Within r2SCAN ΔSCF on r2SCAN+rVV10 geometries, a C atom (in C9H15Pt; bonded to 3 C and Pt, and to Ru of the surface) of the adsorbed product of the step Pt(MeCp)Me3 → C9H15Pt* + H* (Pt(MeCp)Me3 dissociates at a C-H bond of the ring's methyl) on Ru(0001) with a quarter monolayer of atomic oxygen adsorbed at hcp hollows in a (2×2) arrangement (surface coverage 0.99 nm⁻²) (remark: its lab check passed, but had no case like this; the product may have lower forms) is found to have a core-level C 1s binding energy (from the Fermi level, calibrated to one measured line) of 284.78 eV.